{"formula": "Ru(0001) with 4.0 Cl per nm² on its terrace", "case": "etch step *RuO + *Cl → RuOCl(g) (the Ru is an adatom, and takes Cl from the terrace), 1.01 nm² cell", "xc": "RPBE//r2SCAN+rVV10", "remark": "not checked against measurements; the product is barely a minimum", "reaction energy with the adsorbed products as the final state [eV]": 0.39}
{"formula": "elementary step cyclo[CH2CH2CH2CH2CH2CH2]* → cyclo[CH2CH2CH2CH2CH2CH]* + H* on the Mo(111) surface", "xc": "rev-vdW-DF2", "remark": "not checked against measurements", "energy of reaction with all species adsorbed separately [eV]": -0.30}